First-principles data

diamond cubic silicon (Fd-3m, #227), Sn<sub>Si</sub>–Pt<sub>Si</sub> pair, M<sub>tot</sub> = 0 μ_B at q = 0, M<sub>tot</sub> = 1 μ_B at q = -1
functional: DFT-r2SCAN
remark: the spin is unsure; such barriers missed their lab check, and real ones can be far lower
classical capture barrier from the configuration-coordinate curves (electron capture at charge 0): 0.02 eV
Marcus capture barrier (electron capture at charge 0): 0.02 eV
Marcus capture barrier (hole capture at charge -1): 1.21 eV

baddeleyite-type hafnium oxide, Re<sub>Hf</sub> center, M<sub>tot</sub> = 1 μ_B at q = +2, M<sub>tot</sub> = 2 μ_B at q = +1
functional: DFT-r2SCAN
remark: such barriers missed their lab check, and real ones can be far lower
classical capture barrier from the configuration-coordinate curves (electron capture at charge +2): 1.50 eV
Marcus capture barrier (electron capture at charge +2): 1.66 eV

4H-silicon carbide (P6<sub>3</sub>mc, #186), Cu<sub>Si</sub> center, at the h site of Si, total magnetic moment 2 μ_B for q = -1 and 1 μ_B for q = -2
functional: HISS
remark: from an extrapolated curve; such barriers missed their lab check, and real ones can be far lower
classical capture barrier from the configuration-coordinate curves (electron capture at charge -1): 1.33 eV

wurtzite gallium nitride, Va<sub>N</sub>–Si<sub>Ga</sub> pair, overall spin moment 1 μB when the defect charge is +3, 0 μB when it is +2, metastable arrangement when it is +3
functional: DFT-HSE06
remark: one charge is never the lowest (negative U); the pair isn't bound at some charges; from an extrapolated curve; such barriers missed their lab check, and real ones can be far lower
classical capture barrier from the configuration-coordinate curves (electron capture at charge +3): 1.29 eV

β-silicon nitride, Ti<sub>i</sub> center, overall spin moment 2 μB when the defect charge is 0, 1 μB when it is -1, metastable arrangement when it is 0
functional: HISS
remark: one charge is never the lowest (negative U); the carrier changes its orbital on the way; from an extrapolated curve; such barriers missed their lab check, and real ones can be far lower
classical capture barrier from the configuration-coordinate curves (electron capture at charge 0): 0.43 eV

α-quartz SiO2 (P3221), C on O's site, net spin 1 μB at charge +1 and 2 μB at charge 0, in a metastable form at charge +1
functional: DFT-HSE06
remark: one charge is never the lowest (negative U); such barriers missed their lab check, and real ones can be far lower
classical capture barrier from the configuration-coordinate curves (hole capture at charge 0): 0.03 eV
Marcus capture barrier (hole capture at charge 0): 0.01 eV

wurtzite AlN (P63mc), vacancy of Al, net spin 3 μB at charge 0 and 2 μB at charge -1
functional: HISS
remark: from an extrapolated curve; such barriers missed their lab check, and real ones can be far lower
classical capture barrier from the configuration-coordinate curves (hole capture at charge -1): 1.14 eV

bixbyite In2O3 (Ia-3), interstitial O, net spin 1 μB at charge -1 and 0 μB at charge -2
functional: DFT-r2SCAN
remark: one charge is never the lowest (negative U); the host also self-traps holes; from an extrapolated curve; such barriers missed their lab check, and real ones can be far lower
classical capture barrier from the configuration-coordinate curves (hole capture at charge -2): 0.26 eV

IGZO (InGaZnO<sub>4</sub>) (P2/m, #10), Va<sub>O</sub>–N<sub>O</sub> pair, ordered cations, O-site coordination 2 Ga + 2 Zn (2.03 Å mean) and 3 In + 1 Zn (2.12 Å mean), magnetic moment 0 μB at charge +3 and 1 μB at charge +2
functional: DFT-r2SCAN
remark: one charge is never the lowest (negative U); a lower electronic state was found; the pair isn't bound at some charges; an unsure charge correction; one charge would lose its carrier to a band; one vibration describes it poorly; such barriers missed their lab check, and real ones can be far lower
classical capture barrier from the configuration-coordinate curves (hole capture at charge +2): 1.62 eV

monoclinic zirconia (P2<sub>1</sub>/c, #14), Va<sub>Zr</sub> center, M<sub>tot</sub> = 0 μ_B at q = 0, M<sub>tot</sub> = 1 μ_B at q = -1
functional: DFT-r2SCAN
remark: a lower electronic state was found; one vibration describes it poorly; the host also self-traps holes; such barriers missed their lab check, and real ones can be far lower
classical capture barrier from the configuration-coordinate curves (hole capture at charge -1): 0.11 eV

sapphire (alumina), S<sub>O</sub> center, overall spin moment 1 μB when the defect charge is +3, 0 μB when it is +2, metastable arrangement when it is +2
functional: HISS
remark: it has rearranged away from the named sites; one charge is never the lowest (negative U); one vibration describes it poorly; the carrier changes its orbital on the way; from an extrapolated curve; such barriers missed their lab check, and real ones can be far lower
classical capture barrier from the configuration-coordinate curves (hole capture at charge +2): 0.01 eV